First-principles data

Au at a substitutional site next to an interstitial H atom in Si (charge -1, spin 1/2, about C1 symmetry, nucleus: Si with 4 Si at 2.36 to 2.37 Å, 5.95 Å from the atom with the most spin) was studied in r²SCAN on HSE06 geometries (remark: the isotropic part lacks core polarization), where its ²⁹Si isotropic hf coupling (Axx + Ayy + Azz)/3 equals -18.8 MHz and its anisotropic ²⁹Si hyperfine constant b (A∥ = a + 2b) equals -3.78 MHz.
An interstitial Ta atom in beta-Si3N4 in P6_3/m, no. 176 (charge 0, spin 1/2, about S6 symmetry, nucleus: Si with 4 N at 1.73 to 1.74 Å, 5.76 Å from the atom with the most spin, mean of 6 alike) was studied in DD-PBE0 on HSE06 geometries (remark: the isotropic part lacks core polarization), where its ²⁹Si isotropic hf coupling (Axx + Ayy + Azz)/3 equals 0.57 MHz and its anisotropic ²⁹Si hyperfine constant b (A∥ = a + 2b) equals -0.09 MHz.
A C-site vacancy in 4H-SiC (4H polytype, charge +1, spin 1/2, on the quasi-cubic site of C, about Cs symmetry, nucleus: Si with 4 C at 1.88 to 1.90 Å, 3.03 Å from the atom with the most spin, mean of 2 alike) was studied in PBEsol on HSE06 geometries (remark: the isotropic part lacks core polarization), where its ²⁹Si isotropic hf coupling (Axx + Ayy + Azz)/3 equals -14.8 MHz and its anisotropic ²⁹Si hyperfine constant b (A∥ = a + 2b) equals -1.66 MHz.
An interstitial F atom in α-quartz SiO2 in P3_221, no. 154 (charge 0, spin 1/2, about C1 symmetry, nucleus: Si with 4 O at 1.61 to 1.62 Å, 6.52 Å from the atom with the most spin) was studied in DD-PBE0 on HSE06 geometries (remark: the isotropic part lacks core polarization), where its ²⁹Si isotropic hf coupling (Axx + Ayy + Azz)/3 equals -0.87 MHz and its anisotropic ²⁹Si hyperfine constant b (A∥ = a + 2b) equals -0.17 MHz.